Task: estimate the PBEsol result for Fe3PdB2 (iron palladium boride) [Fmm2, orthorhombic].
Answer: formation energy -0.20 eV per atom

Task: estimate the optB88-vdW result for CuInClBr [Amm2, orthorhombic].
Answer: formation energy -0.66 eV per atom

Task: estimate the PET-OMAD-S (machine-learned potential) result for In2TeS [P4/mmm, tetragonal].
Answer: formation energy -0.31 eV per atom

Task: estimate the PET-OMat-S (machine-learned potential) result for the Hf-Cr-Ga compound HfCrGa4 [Pmmm, orthorhombic].
Answer: formation energy -0.04 eV per atom